First-principles data

We ran r²SCAN+rVV10 on a (110) slab of thorium nickel antimonide Th₃Ni₃Sb₄ (space group I4̄3d, cubic) (no spin) and found that its workfunction is 4.23 eV. When a (010) slab of yttrium zirconium germanide Y₂Zr₃Ge₄ (space group Pnma, orthorhombic) is calculated with r²SCAN+rVV10, the workfunction is 4.63 eV.